Al0.75Sc0.25N (wurtzite), Gd content 16.7% of cation sites, unstressed single-domain crystal, disorder represented by a single Al28Sc12Gd8N48 quasirandom cell by DFT-LDA (remark: not checked against measurements) → elastic stiffness C11 257 GPa, elastic stiffness C12 147 GPa, elastic stiffness C13 132 GPa, elastic stiffness C33 188 GPa, elastic stiffness C44 84 GPa
monoclinic Ga2O3, hafnium dopant on a gallium site (Hf_Ga), energetically preferred configuration in each charge state by r2SCAN meta-GGA (remark: not checked against measurements) → trace of the relaxation volume tensor for q = +1, E_F at the VBM 7.7 Å3, defect relaxation volume in charge state +1 at E_F = E_CBM 14.9 Å3, ∂E^f/∂ε_biax, (001) plane, tensile ε > 0, q = +1, E_F = VBM -120 meV/%, dE_f/dε (uniaxial stress ∥ [100], tensile ε > 0, q = +1, E_F = E_VBM) -18 meV/%
aqueous cleavage of the Si-O bond of Si(OH)2-O in the ring Si(OH)2O(SiH2O)2 (a cluster model of strained SiO2) by F⁻, 3 additional explicit H₂O, etchant at 1 mol L⁻¹, associative reaction path by PBE0-D3(BJ)/SMD//B3LYP-D4 (remark: this method missed its lab check) → overall free-energy barrier ΔG‡ (25 °C, largest climb from the reactants or any earlier minimum) 46.2 kJ mol⁻¹, lg(k/s⁻¹) per bond from Eyring theory at 25 °C and c(etchant) = 1 mol/L 4.7
single gas-phase pair of neutral Sr atoms, lowest electronic state found, classical scattering, repulsive part of the potential, vs. center-of-mass energy by scalar-relativistic MP2 (remark: not checked against measurements) → elastic momentum-transfer cross section Q_m at 100 eV 5.34 Å², elastic momentum-transfer cross section Q_m at 300 eV 3.15 Å², elastic momentum-transfer cross section Q_m at 1000 eV 1.60 Å²